{"formula": "Ca2AuGa", "sg": "P4/mmm", "case": "(110) face, 7.6 Å thick film", "xc": "mBEEF", "remark": "doubtful: it includes the strain energy of another functional's geometry", "surface energy [J/m2]": 0.71}
{"formula": "Ti6PtNiSi8", "sg": "Pm", "case": "neutral Ti vacancy (site 3 of 6), 32-atom cell, from the pure elements", "xc": "DFT (LDA)", "remark": "doubtful: it includes the strain energy of another functional's geometry", "defect formation energy [eV]": 2.48}
{"formula": "Ag3Cu2Al3", "sg": "P3m1", "case": "(11-20) face, 7.1 Å thick film", "xc": "MS-B86bl", "density of states within about 0.2 eV of the Fermi level [states/eV per atom]": 0.311}
{"formula": "Sc2MnRh3", "sg": "Cmmm", "xc": "DFT (LDA)", "net moment [μB/atom]": 0.74}
{"formula": "Ga3B4P7", "sg": "I-4m2", "case": "Ge at the Ga position (Ge_Ga) (site 2 of 2), 16.7% Ge-doped", "xc": "DFT-PBEsol", "calculated gap between filled and empty levels [eV]": 0.000}
{"formula": "MnCoO4", "sg": "C2/m", "xc": "DFT-r2SCAN", "remark": "doubtful: it includes the strain energy of another functional's geometry", "energy of formation [eV/atom]": -1.46}
{"formula": "Zr5Pb3Sb", "sg": "P6_3/mcm", "case": "neutral antisite Zr on the Pb sublattice (Zr_Pb), simulation box of 36 atoms", "xc": "DFT-r2SCAN", "density of states within about 0.4 eV of the Fermi level [states/eV per atom]": 0.569}
{"formula": "LiLa2FeO6", "sg": "R-3", "case": "Ru at the Fe position (Ru_Fe), 1 in every 4 substituted", "xc": "DFT-HSE06", "remark": "not the ground state", "substitution energy [eV]": 0.11}
{"formula": "Ca2LaYGa4SiGe3", "sg": "Cm", "xc": "DFT (LDA)", "remark": "doubtful: it includes the strain energy of another functional's geometry", "energy of mixing from Ca2LaYGa4Si4 and Ca2LaYGa4Ge4 in the C2/m structure [meV/atom]": 1.342}
{"formula": "TiNbW4N6", "sg": "Pmm2", "case": "P substituting for N (site 1 of 4), 1 in 12", "xc": "DFT-r2SCAN", "lattice constant a [Å]": 2.918, "lattice constant b [Å]": 8.640, "lattice constant c [Å]": 5.046, "mean distance from the doped site to its 6 nearest neighbours [Å]": 2.321, "change in volume per atom [%]": 3.953}
{"formula": "SrGeP2O8", "sg": "C2/c", "case": "neutral P self-interstitial (P_i), relative to the pure elements, supercell of 48 atoms", "xc": "DFT-HSE06", "defect formation energy [eV]": 4.35}
{"formula": "La2PtCuGe4", "sg": "Amm2", "case": "(010) face, 4.3 Å thick film", "xc": "N12", "calculated band gap [eV]": 0.00}
{"formula": "AgCuNiSn", "sg": "P21/m", "case": "neutral Sn vacancy, 32-atom cell", "xc": "DFT-PBEsol", "density of states within about 0.4 eV of the Fermi level [states/eV per atom]": 0.450}
{"formula": "YTaAl", "sg": "P4/nmm", "xc": "HSE12", "density of states within about 0.2 eV of the Fermi level [states/eV per atom]": 0.362}
{"formula": "ZrRh8Sb2", "sg": "Immm", "case": "(001) face, 18.2 Å thick film", "xc": "DFT-HSE06", "density of states within about 0.2 eV of the Fermi level [states/eV per atom]": 0.638}
{"formula": "YMn2PN", "sg": "Cmcm", "xc": "DFT-PBEsol", "remark": "doubtful: it relaxed to a cell whose proportions differ from the given one's by over 8%", "net moment [μB/atom]": 0.21}